* Al2NP (space group P3m1), at 2.5 GPa: DFT (PBEsol) softest optical mode frequency at q = 0 (negative if unstable) 143.3 cm⁻¹
* α-Ti (space group P63/mmc), +1% uniaxial deformation along [11-20], cell otherwise fixed: GFN1-xTB (tight binding) softest optical mode frequency at q = 0 (negative if unstable) 151.3 cm⁻¹